Calculated properties

Formula, Space group, Case, Functional, Remark, Result
cubic YLiCs2I6, "Fm-3m, cubic", under uniaxial strain of +2% in the [110] direction, MS-PBEl, -, calculated E_g 3.5 eV
rhombohedral MoLiK2O3F3, "R3, rhombohedral", -, PET-OMat-S (machine-learned potential), -, K_0 35 GPa
tetragonal HgCdSi2P4, "I-4, tetragonal", -, r2SCAN, -, average electron effective mass 0.32 m0
TaMoPt4, Pmmm, -, MACE-MPA-0 (machine-learned potential), -, formation energy per atom -0.6 eV/atom
tetragonal AlIr4Ta3, "P4/mmm, tetragonal", -, PBEsol, -, formation energy per atom -0.7 eV/atom
tetragonal Al3Au8CoTi4, "P4/mmm, tetragonal", under 8 GPa, HSEsol, -, calculated E_g 0.0 eV
ZnCl2, -, "2D form, in-plane strain: -0.75%, biaxial", PBEsol, -, calculated minimum direct band gap 4.672 eV
W4Mn3, R-3m, -, r2SCAN, doubtful, D_calc 14.38 g/cm³; average nearest-neighbor distance ⟨d_NN⟩ 2.644 Å; lattice parameter a 4.397 Å; c-axis lattice parameter 18.63 Å; mean Mn-site bond distance (CN = 8) 2.684 Å
tetragonal Sn6ScCa, "P4/mmm, tetragonal", -, PET-OMat-S (machine-learned potential), -, volume 26 Å3/atom
La3ZnN, P4/mmm, -, SevenNet-0 (machine-learned potential), -, formation energy per atom -0.7 eV/atom
Ti2Si2MoC5, P3m1, P3m1 order with 25% unlike pairs, PBEsol, -, DOS near E_F (about ±0.4 eV) 0.312 states/eV per atom
monoclinic RuBC, "P2_1/m, monoclinic", -, MACE-MPA-0 (machine-learned potential), -, formation energy per atom 0.3 eV/atom
tetragonal CoCuNdP2, "I-4m2, tetragonal", -, PBEsol, -, volume 14 Å3/atom
monoclinic InScSr2Te4, "P2/m, monoclinic", -, LDA, doubtful: it includes the strain energy of another functional's geometry, formation energy per atom -1.2 eV/atom
tetragonal PbCo2V, "I4/mmm, tetragonal", in the unit cell of VCo2Ge, WC, -, magnetization M 0.6 μB per atom
trigonal Ti2SiMoC4, "P3m1, trigonal", (0001) plane strained biaxially by -2%, r2SCAN, -, lattice parameter a 3.166 Å; c-axis lattice parameter 22.18 Å; D_calc 4.618 g/cm³; average nearest-neighbor distance ⟨d_NN⟩ 1.956 Å; shortest Mo–neighbor distance in the first coordination shell 1.956 Å; longest Mo–X distance (X = first-shell neighbor) 2.084 Å